Computed values

ScAgS2 (P3m1) by PBEsol => ε(0) 18
SiP2O7 (P63/m) by PBEsol => ε(0) 6
BeCd3TeS3 (Amm2) by PBEsol (remark: doubtful) => ε(0) 10
Pb4CdS5 (I4) by PBEsol (remark: doubtful) => ε(0) 87
Li3GaN2 (Ia-3) by r2SCAN => ε(0) 11
KMgPO4 (P21/c) by PBEsol => ε(0) 7
Cs2YBiS4 (P2/m) by PBEsol => ε(0) 20
3C-SiC, under biaxial strain of +1% in the (111) plane by PBEsol => ε(0) 11; vs experiment: unstrained SiC (3C, F-43m): static permittivity 10